crystal	space group	case	method	result
Al2GaLaPd	Imm2	-	WC	average DOS within approximately ±0.2 eV of the Fermi level 0.489 states/eV per atom
ScSnTe	P4/nmm	(001) in-plane biaxial strain of +1%, no out-of-plane cell relaxation	HSE06 hybrid DFT	average DOS within approximately ±0.2 eV of the Fermi level 0.349 states/eV per atom; energy difference ΔE with respect to the unstrained lattice 2.679 meV/atom; direction-averaged in-plane stress σip (positive for tension) 1.721 GPa